Calculated properties

Calculations on BeZn3S4 (I-42m) with DFT (r2SCAN) yield a volume of 18.1 Å³ per atom.
With r2SCAN+D3(BJ)-ATM, we obtain for BiAlO3 (P4mm, tetragonal) a volume of 11.7 Å³ per atom.
Calculations on CuZnGe (F-43m) with DFT (PBEsol) yield a volume of 15.4 Å³ per atom.
With OFR2, we obtain for LaCu2InO4 (P-3m1) (+1.5% biaxial strain in the (0001) plane) a volume of 16.2 Å³ per atom.
With DFT (PBEsol), we obtain for CaPd2SiAs (I4mm, tetragonal) a volume of 17.6 Å³ per atom.
Calculations on HgPd2Cu3 (P-3m1, trigonal) with DFT (PBEsol) yield a volume of 13.7 Å³ per atom.
Calculations on Ag2CdSnTe4 (I-42m) with DFT (r2SCAN) yield a volume of 34.0 Å³ per atom.
Calculations on Li2Hg2PSb (R3m, rhombohedral) with DFT-LDA yield a volume of 20.8 Å³ per atom.
With rVV10, we obtain for Zn6Te5S (Cm, monoclinic) a volume of 27.7 Å³ per atom.
With DFT (PBEsol), we obtain for Mg2YZn3 (P4/mmm) a volume of 18.6 Å³ per atom.
With hybrid DFT (HSE06), we obtain for Pb2Mn2S3Te (Pm, monoclinic) (remark: not the ground state) a volume of 29.1 Å³ per atom.
With GFN1-xTB (tight binding), we obtain for Al3P2As (P3m1, trigonal) a volume of 21.5 Å³ per atom.